Computed values

Mo(CH3C(CH2)(CH3)N)((CH3)3CN)(N(CH3)2)2 adsorbed on Mo(111); RPBE//rev-vdW-DF2 (remark: the same calculation in rev-vdW-DF2 missed its lab check); formation energy relative to Mo(s), CH4(g), NH3(g) and H2(g): 12.85 eV
amorphous HfO2 film surface with an areal OH density of 6.7/nm², reaction HfCl4 → HfCl3* + Cl* at a full inhibitor layer of bis(dimethylamino)dimethylsilane (bound by SiMe2(NMe2)2 + H* → SiC4H12N* + C2H7N; 1.7 per nm²), less one molecule per cell,, 1.19 nm² surface unit cell, gas-phase pressure of 10 Pa; transition-state theory on ωB97M-V//r2SCAN+rVV10 (remark: not checked against measurements; one patch of a glass that a learned potential made; the product can fall back, so it assumes a further step that takes 1 s; with estimated vibrations); log10 of the net rate per site in s⁻¹ at 150 °C, ignoring competing reactions: 2.1; log10 of the net rate per site in s⁻¹ at 250 °C, ignoring competing reactions: 1.9; log10 of the net rate per site in s⁻¹ at 350 °C, ignoring competing reactions: 1.7
reduced-density amorphous InGaZnO4 (ρ = 4.75 g cm⁻³), O atom (bonded to 1 In, 1 Ga and 1 Zn; 3.42 Å from the defect) at an O vacancy (charge 0; the missing O was bonded to 1 In and 1 Ga; nearest metals In at 1.6 Å, Ga at 1.6 Å, In at 3.2 Å, Zn at 3.6 Å and Ga at 3.8 Å); r2SCAN (remark: not checked against measurements; a learned potential made the glass; with the core hole its sign may differ); O 1s binding energy shift without final-state effects, relative to the O average in the defect-free film: 0.16 eV; initial-state O 1s core-level binding energy shift relative to the same atom in the defect-free structure: 0.07 eV
LaF3 surface with (0001) orientation, reaction La* + 3 F* + 2 NMe3(g) → La vacancy + LaF3(NMe3)2(g) at a top La atom (originally bonded to 9 F), 1.33 nm² surface cell; RPBE//r2SCAN+rVV10 (remark: not checked against measurements); net reaction energy per atom removed: 1.85 eV
6-atom Ir cluster on the TiN(111) surface terminated with a monolayer of NH substituting for the next N layer, lowest-energy isomer identified, without surface reaction; PBEsol (remark: the same calculation in r2SCAN+rVV10 missed its lab check; a larger cell may hold a lower, longer shape; rests on an intact structure that is metastable against reacting with the surface; an idealized termination); energy gain per atom on clustering of isolated adatoms (positive if clustering is favourable): 1.00 eV; energy cost of splitting off one atom as an isolated adatom: 2.27 eV; fragmentation energy into adsorbed clusters of 4 and 2 atoms: 3.47 eV; fragmentation energy into adsorbed clusters of 3 and 3 atoms: 3.80 eV
amorphous 1:3:2 indium-gallium-zinc oxide, Zn atom (bonded to 4 O; to 3 O without the defect; 3.06 Å from the defect) at an O vacancy (charge 0; the missing O was bonded to 3 In and 1 Ga; nearest metals Ga at 1.7 Å, In at 2.2 Å, In at 2.5 Å, In at 2.6 Å and Zn at 3.1 Å); r2SCAN (remark: such values missed their lab check; a learned potential made the glass); C_Q(⁶⁷Zn): 21.0 MHz; electric field gradient asymmetry parameter: 0.79
cubic niobium metal [No. 229], Ag–vacancy pair, lowest-energy structure on the migration pathway; PBEsol (remark: a rival form or path lies close; this method missed its lab check); Ω_rel: -8.6 Å^3
TiN(100) (bare) versus OH-terminated a-SiO2 at 4.1 per nm², initial uptake of (1-ethyl-1,4-cyclohexadiene)(ethylbenzene)ruthenium after the inhibitor pyridine (100 Pa; a layer with a one-molecule gap in each cell wherever it stays), p_precursor = 10 Pa; transition-state theory on optB88-vdW//r2SCAN+rVV10 (no better than guessing on published processes) (remark: r2SCAN+rVV10 missed its lab check on sticking probabilities; first steps on ideal surfaces, not a film's selectivity; one patch of a glass that a learned potential made; the reference surface relaxed to a lower form; the slab has a lower form; this approach missed its lab check on selectivity; uptake on SiO2 is rough; uptake on TiN(100) may be too low); log10 of the uptake rate on TiN(100) over that on SiO2 at 150 °C: -47.4
β-Si3N4(10-10) after adsorption of 6.0 chlorine atoms per nm² on the clean surface, reaction HCl(g) → Cl(surface) + 1/2 H2(g), 1.32 nm² surface cell; RPBE//r2SCAN+rVV10 (remark: not checked against measurements; a rebuilt layer, which a real surface needn't reach); mean reaction energy between zero coverage and this coverage: -0.92 eV
nitrogen-doped silicon (Fd-3m) with a substitutional dopant concentration of 9.2×10²⁰ cm⁻³ (1.85 at.%), neutral dopants in a periodic supercell, lattice constants fixed at the undoped r2SCAN values, 3m site symmetry, without SOC; LAK on r2SCAN geometries (remark: not checked against measurements; another form is close in energy, and other methods may prefer it); ΔE on doping (lowest sublevel of the split CB edge, majority spin): -0.071 eV; lowest majority-spin CBM sublevel spectral weight: 64 %; shift ΔE of the second-lowest CBM-derived majority-spin level upon doping: 0.326 eV; spectral weight of the second-lowest level into which the conduction band edge splits (majority spin): 26 %
substitutional Ti at the Ni site 0.1 Å below the Ni/Si-terminated NiSi(010) surface, unit cell with b < a < c, Ti leaves the site during geometry optimization; BEEF-vdW on rescaled rev-vdW-DF2 geometries (remark: the same calculation in rev-vdW-DF2 missed its lab check on pure metals); energy to replace one nickel atom with titanium, using solid titanium and ferromagnetic solid nickel as reservoirs: 0.17 eV; segregation energy relative to the equivalent site 5.0 Å below the surface (negative if this site is favored): -1.10 eV
amorphous In2O3, O atom (neighbours In at 2.03 Å (which has 4 O), In at 2.09 Å (5 O), In at 2.17 Å (5 O); 3.52 Å from the defect) at interstitial H (charge -1; as H on metal; nearest metals In at 1.8 Å, In at 2.0 Å, In at 3.1 Å, In at 3.4 Å and In at 3.4 Å); HSE06 on r2SCAN geometries (remark: such values missed their lab check; a learned potential made the glass; usually not the lowest form at this charge; includes a lasting rearrangement of the glass); ¹⁷O QCC (C_Q): 5.14 MHz; electric field gradient asymmetry parameter: 0.21
gaseous di-sec-butylamine (HNsBu2), N atom (bonded to H and 2 C), isolated molecule; r2SCAN on r2SCAN+rVV10 geometries; atoms-in-molecules (AIM) charge on N in the ground state: -1.13 e; final-state partial charge on N from Bader analysis, including the charge of the core hole: -1.17 e
(101) orthorhombic Rh2Si surface [No. 62], outer planes as cut: Rh/Si/Rh/Rh at depths of 0.0/0.2/0.6/1.4 Å, axes: 5.5 × 3.9 × 7.4 Å; RPBE//rev-vdW-DF2 (remark: not checked against measurements); workfunction: 4.3 eV
(10-10)-oriented AlN with one Al–OH bond per surface Al and one N–H bond per surface N, etch step *Al + *OH + HBr(g) → *Al-Br + H2O(g) (HBr turning OH into H2O), 0.93 nm² surface cell; HSE06-D3(BJ)//r2SCAN+rVV10 (remark: the surface is metastable, as it has a lower form); computed pre-reaction bandgap of the thin slab with surface states: 5.85 eV; highest occupied level of the slab relative to the vacuum level before reaction: -7.55 eV; pre-reaction lowest unoccupied energy level of the slab with respect to vacuum: -1.69 eV; computed electronic gap of the thin product slab (surface states included, no gas-phase products present): 5.88 eV; top of the slab's occupied states relative to vacuum at the end of the step, with any evolved gas removed: -7.90 eV; lowest unoccupied orbital energy ε_LUMO of the slab relative to E_vac (post-step, any volatile product removed): -2.01 eV
OH⁻-mediated Si–O bond scission in the SiO2 model cluster SiF3-OSi(OH)F2 in water, extra explicit waters: 3, etchant: 1 M, mechanism: associative; r2SCAN-D4/SMD//B3LYP-D4 (remark: this method missed its lab check); Gibbs energy of the fourth transition state relative to the separated reactants (Si-O breaks and 3 H transfers, 25 °C): -47.6 kJ/mol; Gibbs free energy of the product complex relative to the separated reactants at 25 °C: -92.7 kJ/mol